Calculations on a C atom (in C5H8O2; bonded to 3 H and C; one of 2 alike) of reacted acetylacetone (enol) (turned into C6H11O2 (with CH3 from the slab, on Si)) on amorphous SiO2 with 2.1 OSiMe3 and 2.1 OH per nm² (coverage 0.69 per nm²) with r2SCAN ΔSCF on r2SCAN+rVV10 geometries (remark: not checked against measurements; one small patch, and a learned potential made the glass; the surface is metastable, as it has a lower form; other products may be lower) yield a C 1s core-level shift relative to C bonded to 3 H and C in gas-phase Hacac, averaged over 2 such atoms of -1.60 eV, an initial-state part of the C 1s shift (relative to C bonded to 3 H and C in gaseous Hacac, a mean over 2 such atoms) of -0.74 eV and a final-state (screening) part of the C 1s shift (relative to C bonded to 3 H and C in gaseous Hacac, a mean over 2 such atoms) of -0.86 eV.

With HISS, we obtain for Al_Ti in rutile titanium dioxide (total magnetic moment 2 μB for q = +1 and 1 μB for q = 0) (remark: depends on the cell's size; from an extrapolated curve; such barriers missed their lab check, and real ones can be far lower) an electron capture barrier Eb (classical, CCD, initial charge state q = +1) of 0.56 eV and a Marcus electron-capture barrier, q = +1 of 0.46 eV.

With HSE06 + one-dimensional multiphonon theory, we obtain for As_O in cubic indium oxide (total magnetic moment 0 μB for q = +3 and 1 μB for q = +2, metastable configuration at q = +3) (remark: it has rearranged away from the named sites; a lower electronic state was found; one charge is never the lowest (negative U); one vibration describes it poorly; from an extrapolated curve; other routes probably dominate; such values missed their lab check badly, and real capture can be far faster) a direct MPE electron capture cross section at 300 K (initial charge +3) of 2.5e-22 cm², a direct MPE electron capture cross section at 450 K (initial charge +3) of 8.8e-20 cm², a direct multiphonon electron capture coefficient at 300 K for the defect in charge state +3 of 6.4e-15 cm³/s and an Eσ for electron capture near 300 K, initial charge state q = +3 of 0.45 eV.

With binary-encounter-Bethe (BEB) theory on G0W0 levels//ωB97X-D3(BJ), we obtain for gaseous TaCl4(OtBu) (name: (tert-butoxo)tetrachlorotantalum) (remark: not checked against measurements) a peak electron-impact total ionization cross section (TICS) of 30.8 Å² and an electron impact energy at maximum σ_ion of 72 eV.

With r2SCAN+rVV10 on rev-vdW-DF2 geometries, we obtain for an ordered monolayer of the phosphonic acid C8H19O3P (R-PO(OH)2 → RPO3H* + H*, R = octyl, H* on a surface anion) on bare rutile SnO2(110) (2-molecule cell, 4.66 molecules/nm²) (remark: not checked against measurements; sensitive to the slab's thickness; not every molecule is bonded to the surface; a proton has passed between the heads, so the equation gives their average form) a SAM formation energy per molecule vs the unfunctionalized surface and gas-phase precursor (negative if exothermic) of -3.45 eV.

Calculations on the gas-phase dissociation CuCp(OH2) → Cu(OH2) + Cp with CCSD(T)//ωB97X-D3(BJ) (remark: not checked against measurements) yield a bond dissociation energy (BDE) at 0 K of 3.39 eV.

With r2SCAN, we obtain for F on O's site next to interstitial H in alpha-SnO (P4/nmm) (charge +2) a net Bader charge of one tin atom located 4.1 Å from the centre of the defect of 1.28 e and a net Bader charge of one oxygen atom located 4.3 Å from the centre of the defect of -1.31 e.

Calculations on the aqueous cleavage of the Si-N bond of Si(OPO(OH)2)(OH)2-NHSiH3 (a cluster model of nitride in phosphoric acid) by water (helped by NH3) (microsolvated by 3 extra waters, 1 mol/L etchant, associative route, not the most favorable path found) with ωB97M-V/C-PCM//B3LYP-D4 (remark: this method missed its lab check; ωB97M-V's Si-N barriers are far below those from measured etch rates) yield a maximum Gibbs energy rise from the reactants or any minimum to a later transition state at 25 °C of 62.4 kJ/mol.

Calculations on Pt on Mo's site in 2H-MoTe2 (P63/mmc) with r2SCAN+rVV10 (remark: this charge state isn't settled) yield a distance between Pt and its nearest neighbor Te in the 0 charge state of 2.67 angstrom, a displacement of Pt from the lattice site in charge state 0 of 0.16 angstrom, a distance between Pt and its nearest neighbor Te in the -1 charge state of 2.59 angstrom, a displacement of Pt from the lattice site in charge state -1 of 0.76 angstrom, a distance between Pt and its nearest neighbor Te in the -2 charge state of 2.59 angstrom and a displacement of Pt from the lattice site in charge state -2 of 0.82 angstrom.

Calculations on a surface Ti atom (bonded to 5 N and H; 0.1 Å below the adsorbate-free surface's top heavy atom; one of 3 alike) beside the adsorbed product of the step SiH3(NSi2H6) → SiH3* + NSi2H6* on bare TiN(100) (coverage 0.86 per nm²) with r2SCAN ΔSCF on r2SCAN+rVV10 geometries (remark: its lab check passed, but had no case like this; the program warned about the relaxation's electronic state; its calibration, in a metal, may not carry over; the product may have lower forms) yield a Ti 2p3/2 binding energy (referenced to the Fermi level, calibrated to one measured line) of 454.77 eV.

With r2SCAN+rVV10, we obtain for the reaction O-TaCl4* + H2O → O-TaCl3(OH)* + HCl (co-reactant's ligand exchange; following O-H* + TaCl5 → O-TaCl4* + HCl; the grafted Ta is bonded to one O of the surface; one surface proton has also moved) on a-Ta2O5 (4.7 OH/nm²) (1.27 nm² supercell) (remark: one patch of a glass that a learned potential made; the reference surface relaxed to a lower form) a pre-reaction HOMO level of the slab relative to E_vac of -7.70 eV, an energy of the slab's lowest unoccupied state relative to the vacuum level before reaction of -4.27 eV, a position of the slab's highest filled level on the vacuum scale following the reaction and release of any volatile product of -7.17 eV and a post-reaction slab LUMO (vs. vacuum, any volatile product removed) of -3.47 eV.

With r2SCAN+rVV10//rev-vdW-DF2, we obtain for the reaction Ir(acac)3* + O* → Ir(CH3C(O)CC(CH3)O)(acac)2* + OH* on Ir(211) precovered with 5.5 O per nm² (1.82 nm² cell, acac: acetylacetonate) (remark: the same calculation in rev-vdW-DF2 missed its lab check on clean surfaces' barriers; the layer rearranges into a higher form than its reference, and a lower one may exist; the search may have missed a lower arrangement of the layer; the clean surface's cell may differ in width) a ΔETS relative to the clean surface (gas-phase reference for both) of 1.95 eV.

With ωB97M-V/C-PCM//B3LYP-D4, we obtain for the SiH(GeH3)(OH)-H + HO2⁻ reaction (Si-H oxidation in water, cluster model of SiGe) (stepwise oxidative pathway, 1 M etchant, 3 added explicit waters) (remark: this method missed its lab check) a G(reactant complex) − G(separated reactants) at 25 °C of -17.1 kJ/mol, a ΔG of TS1 for Si-O bond formation at 25 °C with respect to the separate reactants of 14.6 kJ/mol, a Gibbs energy of the addition intermediate at 25 °C measured from the isolated reactants of -15.2 kJ/mol and a G_rel of the product complex (25 °C, reference: infinitely separated reactants) of -450.1 kJ/mol.

Calculations on the P_Si–P_C center in 4H-silicon carbide (P6_3mc) (C_h–Si_k site pair, total magnetization 0 μ_B (q = +2) and 1 μ_B (q = +1)) with HSE06 (remark: one charge is never the lowest (negative U); the pair isn't bound at some charges; such values missed their lab check) yield a relaxation energy in charge state +2, from the equilibrium geometry of charge state +1 of 0.73 eV, a Huang–Rhys factor in charge state +2, starting from the geometry of charge state +1 of 13, an effective vibrational quantum ħΩ at charge +2 along the generalized coordinate Q between charge states +2 and +1 of 53 meV, an effective vibrational quantum ħΩ at charge +1 along the generalized coordinate Q between charge states +2 and +1 of 41 meV and an emission linewidth at 0 K for hole capture by the +1 charge state of 0.52 eV.

Calculations on the product adduct in the gas-phase ligand-exchange reaction of WH3Cl3 with AlH3 to give WH4Cl2 and AlH2Cl (in the singlet electronic state) with ωB97X-D3(BJ) yield a r(Al–Cl) for the bond made in the reaction of 2.10 angstrom and a Mayer bond order (MBO) of the Al–Cl bond created during the reaction of 1.20.

With r2SCAN, we obtain for Ag substituted at the Ti position in non-crystalline Ti47N33O20 (arithmetic mean over sites) (remark: not checked against measurements; a learned potential made the glass; some hops don't start from their lowest state; some hops differ from the host atom's; only 2 sites gave a value; sites were chosen for an easy hop of the host's atom) an Eb(solute–V_Ti), neighbouring pair, positive for attraction of -0.25 eV.